Simulation summary

[HSE06-D3//r2SCAN+rVV10] SnMe4 adsorbed on α-cristobalite SiO2(101) with 4.9 single silanols per nm², coverage 0.61 per nm², intact (remark: the same calculation in r2SCAN+rVV10 missed its lab check): adsorption energy, negative when adsorption is favourable = -0.56 eV
[r2SCAN] reduced-density amorphous InGaZnO4 (ρ = 5.24 g cm⁻³), In atom (bonded to 5 O; 3.85 Å from the defect) at an O vacancy holding two H (charge +2; as one H on metal and a hydroxyl; the missing O was bonded to 2 In and 2 Zn; nearest metals Zn at 1.9 Å, Zn at 2.0 Å, In at 2.3 Å, In at 2.7 Å and Ga at 3.5 Å) (remark: not checked against measurements; a learned potential made the glass; without the cell's charged background, about 0.2 eV higher per unit of positive charge; with the core hole its sign may differ): In 1s XPS binding energy shift (initial-state approximation) referenced to the mean of all In sites in the defect-free film = 0.36 eV, initial-state contribution to the In 1s binding energy shift, referenced to the same atom with no defect present = 0.14 eV
[PBE0-D3(BJ)/SMD//B3LYP-D4] scission of the germanium–oxygen bond in GeF3-OSiH3 (a molecular model for the oxide of SiGe) by HCl in water, extra explicit H2O: 3, etchant: 1 mol/L, preassociated, mechanism: associative (remark: this method missed its lab check; in ωB97M-V/SMD it lies below a neighboring minimum, so is no barrier from that side): Gibbs free energy of TS3 (H transfer) relative to the separated reactants at 25 °C = -30.9 kJ/mol, Gibbs free energy change at 25 °C from the separated reactants to transition state 4 (H-transfer step) = -15.0 kJ/mol
[r2SCAN ΔSCF on r2SCAN+rVV10 geometries] bare Ru(0001), C atom (in C2H5; bonded to 3 H and C) of reacted EtI (split into C2H5 (on Ru) and I (on Ru)), coverage 0.99 per nm² (remark: its lab check passed, but had no case like this; other products may be lower): C 1s BE (vs. EF, one-point calibration to experiment) = 284.37 eV
[r2SCAN+rVV10] rhenium film strained to the in-plane lattice constant of bare MgO(100), 2 ML: Φ = 4.52 eV, shortest interfacial bond length to substrate O = 2.28 angstrom, average Bader charge of the first-layer atoms = -0.07 e, magnitude of the Hirshfeld spin moment per top-layer atom = 0.00 Bohr magnetons, first moment of the top layer's d-projected DOS relative to EF = -0.94 eV
[RPBE//rev-vdW-DF2] NiSi2 (space group Fm-3m): ΔHf = -0.3 eV per atom; vs measured: formation enthalpy -86.5 kJ/mol, or -0.299 eV/atom (298 K)
[PBEsol] one Pd atom adsorbed on clean p(2×2)-reconstructed Si(100) with asymmetric dimers (remark: the same calculation in r2SCAN+rVV10 missed its lab check on metal adatoms): adsorption energy relative to the free atom (negative = bound) = -4.611 eV
[ωB97X-D3(BJ)] gaseous Si(OEt)2, name: diethoxosilicon: zero-point energy = 3.896 eV
[rev-vdW-DF2//r2SCAN+rVV10] a-Si3N4 with 4.3 NH2/nm² and 4.3 NH/nm², reaction N-H* + HfCp(NMe2)3 → N-Hf(C5H5)(NMe2)2* + HNMe2 (HfCp(NMe2)3 = (cyclopentadienyl)tris(dimethylamido)hafnium) at a full inhibitor layer of 2,2,6,6-tetramethyl-3,5-heptanedione (enol) (bound by Hthd + NH2* → C11H19O2* + NH3; 1.7 per nm²), less one molecule per cell,, 1.16 nm² supercell (remark: not checked against measurements; its edge-sharing tetrahedra may be unusually reactive; one patch of a glass that a learned potential made; the reference layer relaxed to a lower form; the slab has a lower form): energy of the transition state with respect to the separated reactants = 0.28 eV, transition-state energy relative to the adsorbed state = 1.10 eV, shift of the transition-state energy by the inhibitor, inhibited less uninhibited surface, each at its best site = 0.58 eV, adsorbed-product state energy with respect to the isolated reactants = -0.04 eV, net reaction energy with reactants and products at infinite separation = -0.34 eV
[harmonic transition-state theory on optB88-vdW//rev-vdW-DF2] reaction CH3C* → CH2C* + H* on Si-terminated ZrSi2(021) (axes c < a < b) (remark: the same calculation in rev-vdW-DF2 missed its lab check on barriers): lg(k_fwd/s⁻¹) at 200 °C = 4.4, lg(k_fwd/s⁻¹) at 300 °C = 5.7, lg(k_fwd/s⁻¹) at 400 °C = 6.7, log10 kb (s⁻¹ per site, unit coverages) at 300 °C = 7.0
[LDA] a parallel bilayer of MoS2 midway between AbA BcB and AbA CaC stacking, sites lettered from the bottom, anions in capitals, in an applied vertical field D/ε0, positive upward, atoms held fixed (remark: not checked against measurements): ΔE relative to AbA BcB stacking at -2 V/nm = 20.32 meV per unit cell, ΔE relative to AbA BcB stacking at -1 V/nm = 19.95 meV per unit cell, ΔE relative to AbA BcB stacking at -0.4 V/nm = 19.72 meV per unit cell, ΔE relative to AbA BcB stacking at 0 V/nm = 19.56 meV per unit cell, ΔE relative to AbA BcB stacking at 0.4 V/nm = 19.40 meV per unit cell, ΔE relative to AbA BcB stacking at 1 V/nm = 19.16 meV per unit cell
[rev-vdW-DF2] CH3C(CH)(CH2)NH2 adsorbed on Mo/N-terminated β-Mo2N(001) (remark: this method missed its lab check): formation energy relative to CH4(g), NH3(g) and H2(g) = 1.87 eV
[HSE06] C (space group Fd-3m), Cl on C's site, charge -1, spin 1, about C2v symmetry, nucleus: C with 4 C at 1.53 to 1.56 Å, 2.56 Å from the atom with the most spin, mean of 4 alike: isotropic ¹³C hyperfine coupling constant = 8.67 MHz, axial component b of the carbon-13 hyperfine tensor (A∥ = a + 2b) = 0.69 MHz, local spin population from Voronoi analysis = 0.011 electrons, PAW-sphere s spin population of the atom = 0.002 electrons, spin-up minus spin-down p occupation in the atom's PAW sphere = 0.005 electrons
[rev-vdW-DF2] substitutional F (Ru site, 0.2 Å deep) in Ru/Si-terminated RuSi(110) (CsCl prototype), F shifts off the site during geometry optimization (remark: this method missed its lab check on pure metals): substitution energy of F for Ru (F referenced to gas-phase HF minus ½ H2, Ru to solid Ru) = 0.53 eV, impurity segregation energy, E(this site) − E(same site type 4.2 Å deep) = -3.41 eV
[r2SCAN] wurtzite AlN with Mg on 16.7% of the cation sites and Hf on 16.7% of the cation sites, (0001) film at -3% biaxial strain, one quasi-random Al32Mg8Hf8N48 cell, single domain (remark: not checked against measurements): piezoelectric tensor component e33 = 1.42 C/m², piezoelectric tensor component e31 = -0.75 C/m², piezoelectric tensor component e15 = -0.51 C/m², effective thin-film piezoelectric coefficient e31,f = -1.31 C/m²
[r2SCAN] amorphous In-Ga-Zn oxide (In:Ga:Zn = 1:3:2), O atom (bonded to 1 In and 2 Ga; 2.65 Å from the defect) at an O vacancy holding two H (charge 0; as two H on metals; the missing O was bonded to 1 In, 1 Ga and 2 Zn; nearest metals Zn at 1.7 Å, Ga at 1.9 Å, Zn at 2.3 Å, In at 2.4 Å and Zn at 3.5 Å) (remark: such values missed their lab check; a learned potential made the glass): ¹⁷O C_Q = 5.25 MHz, quadrupolar asymmetry parameter ηQ = 0.63
[transition-state theory on optB88-vdW//r2SCAN+rVV10] bare (110) face of tungsten, (cyclopentadienyl)tris(dimethylamido)hafnium adsorbed on a full inhibitor layer of butanethiol (bound by BuSH → C4H9* + S* + ½ H2; 2.7 per nm²), 1.48 nm² surface unit cell, gas-phase pressure of 10 Pa (remark: not checked against measurements; with estimated vibrations): common logarithm of the fraction of sites occupied by the intact molecule at equilibrium at 250 °C, disregarding reactions = -5.2
[optB88-vdW//rev-vdW-DF2] rutile-type IrO2 (remark: not checked against measurements): harmonic formation enthalpy at 298 K relative to solid Ir and gaseous O2 at 1 bar = -1.003 eV per atom
[r2SCAN+rVV10 on rescaled rev-vdW-DF2 geometries] P in place of one Ti atom 4.5 Å below the Si-terminated C49-TiSi2(021) surface, axes a < c < b, P relaxes off the site (remark: the same calculation in rev-vdW-DF2 missed its lab check on pure metals; the real surface would probably be partly covered by its own adatoms; metastable, as a structure with a displaced host atom lies over 1 eV lower): E_form(P_Ti) with respect to PH3(g) − 3/2 H2(g) and solid Ti = 4.85 eV
[PBEsol] Mg-doped wurtzite ZnO with Mg on 50% of cation sites, (0001) growth plane, -3% biaxial strain, one quasi-random Zn24Mg24O48 simulation cell, free of domain walls (remark: not checked against measurements): elastic stiffness coefficient c11 (Voigt notation) = 207 GPa, elastic stiffness coefficient c12 (Voigt notation) = 125 GPa, elastic stiffness coefficient c13 (Voigt notation) = 106 GPa, elastic stiffness coefficient c33 (Voigt notation) = 241 GPa, elastic stiffness coefficient c44 (Voigt notation) = 34 GPa
[rev-vdW-DF2//r2SCAN+rVV10] amorphous Al2O3 with 7.2 F per nm², reaction Al(Me2amd)2* + F* + H(Me2amd)(g) → Al(Me2amd)3* + HF(g) (Me2amd = N,N'-dimethylacetamidinate) at a top Al atom (originally bonded to 2 O and 2 F), 1.11 nm² cell (remark: not checked against measurements; crowded by its periodic images; one patch of a glass that a learned potential made; the surface is metastable, as it has a lower form): reaction energy of ligand uptake = 0.71 eV
[LDA] polar orthorhombic (Pca21) Hf0.5Zr0.5O2 with Ge on 6.25% of the cation sites, (111) film at -1% biaxial strain, one quasi-random Hf15Zr15Ge2O64 cell, uniform polarization reversal with the polar and spacer layers swapping roles (remark: the same calculation in r2SCAN+rVV10 missed its lab check; real films switch at far lower fields): forward-switching intrinsic Ec, from the steepest gradient of the energy–polarization path = 8.8 MV/cm, ideal coercive field from the steepest point of the switching energy profile, backward = 8.8 MV/cm
[ωB97X-D3(BJ)] gaseous B(NMe3), name: (trimethylamine)boron: d(B–N) = 1.686 angstrom
[binary-encounter-Bethe (BEB) theory on Hartree-Fock orbitals with an ωB97M-V threshold] gaseous SnF3Br, name: bromotrifluorotin (remark: not checked against measurements): Maxwellian-averaged ionization rate coefficient at an electron temperature of 2 eV = 8e-17 m³/s, Maxwellian-averaged ionization rate coefficient at an electron temperature of 3 eV = 8.9e-16 m³/s, Maxwellian-averaged ionization rate coefficient at an electron temperature of 5 eV = 7.5e-15 m³/s, Maxwellian-averaged ionization rate coefficient at an electron temperature of 10 eV = 4.8e-14 m³/s
[ωB97M-V/SMD//B3LYP-D4] third intermediate in the aqueous cleavage of the Si-Si bond of Si(SiH3)(OH)2-SiH3 (a cluster model of silicon) by water (helped by ethylenediamine), 3 further explicit waters, etchant at 1 mol/L, associative path; at this point: with the bond broken and a new group on the center: IAO-derived charge of the silicon center = 1.52 e, IAO atomic charge on the departing Si atom = -0.28 e
[B2GP-PLYP-D3(BJ)//ωB97X-D3(BJ)] dissociative attachment of a free electron to MoSF4 (gas phase, products MoF4⁻ and S) (remark: not checked against measurements): thermodynamic threshold (T = 0 K) = 1.71 eV
[r2SCAN-D4//ωB97X-D3(BJ)] gaseous SiH3(nPr), name: propylsilane (remark: not checked against measurements): first vertical ionization energy = 10.31 eV, adiabatic ionization energy = 9.39 eV
[ωB97M-V//PBE0-D3(BJ)] gas-phase reaction V(O)Me3 → V(O)Me2 + Me: enthalpy of bond dissociation at 298 K = 229.9 kJ/mol, Gibbs energy change on reaction at 298 K and 1 bar = 182 kJ/mol, Gibbs energy change on reaction at 500 K and 1 bar = 149 kJ/mol, Gibbs energy change on reaction at 700 K and 1 bar = 116 kJ/mol
[TASK] O vacancy in the interfacial region between Al2O3 and the As-terminated In0.5Ga0.5As(001) substrate, 5.2 Å into the amorphous Al2O3 from interface 1, the upper As-terminated (001) face of In0.5Ga0.5As against Al2O3, at a site bonded to 3 Al (remark: one site in one model; shallow levels aren't counted): stable defect charge at EF − EV = 0, with EV that of In0.5Ga0.5As = 1 e, most stable defect charge when the Fermi energy is at the bottom of the In0.5Ga0.5As conduction band = 0.00 e
[transition-state theory on r2SCAN+rVV10] hydrogen-passivated Ge(100)-2×1 surface with one hydrogen atom on each dimer atom, etch step (*Ge)2(*GeH)GeF + HF(g) → (*Ge)(*GeH)GeF2 + *GeH (HF breaking the Ge-Ge back bond), 1.28 nm² surface cell (remark: this method missed its lab check on barriers): log₁₀[r(1 Torr, 25 °C)/s⁻¹] for reaction from the gas phase (r per free site) = -15.3, log₁₀[r(1 Torr, 250 °C)/s⁻¹] for reaction from the gas phase (r per free site) = -7.6, log₁₀[r(1 Torr, 600 °C)/s⁻¹] for reaction from the gas phase (r per free site) = -3.3, log10 of the rate constant in s⁻¹ for reaction from the adsorbed state at 25 °C = -14.4, log10 of the rate constant in s⁻¹ for reaction from the adsorbed state at 250 °C = -3.0, log10 of the rate constant in s⁻¹ for reaction from the adsorbed state at 600 °C = 3.1
[transition-state theory on r2SCAN+rVV10] Mo(110) surface covered by half a monolayer of oxygen on triply coordinated sites in a (2×1) pattern, reaction Ru(dmbd)(CO)3 → C9H9O3Ru* + H* (by C-H scission, on the surface's metal atoms; Ru(dmbd)(CO)3 = tricarbonyl(2,3-dimethylbutadiene)ruthenium), 1.12 nm² surface unit cell, gas-phase pressure of 10 Pa (remark: this method missed its lab check on sticking probabilities; assumes that the H is carried off; includes a rearrangement of the surface; with estimated vibrations): lg(r_net / s⁻¹) per site, competing pathways excluded, T = 150 °C = -8.2, lg(r_net / s⁻¹) per site, competing pathways excluded, T = 250 °C = -4.1, lg(r_net / s⁻¹) per site, competing pathways excluded, T = 350 °C = -1.3, lg(r_net / s⁻¹) per site, competing pathways excluded, T = 450 °C = -0.2
[LAK on r2SCAN geometries] amorphous mixed oxide of indium, gallium and zinc in the atomic proportions 1:3:6, Zn atom (bonded to 4 O; 2.79 Å from the defect) at interstitial H (charge -1; as H on metal; nearest metals Zn at 1.6 Å, Ga at 2.4 Å, Zn at 2.8 Å, Zn at 2.9 Å and Zn at 3.0 Å) (remark: such values missed their lab check; a learned potential made the glass; usually not the lowest form at this charge): ⁶⁷Zn quadrupole coupling C_Q (eQV_zz/h) = 27.8 MHz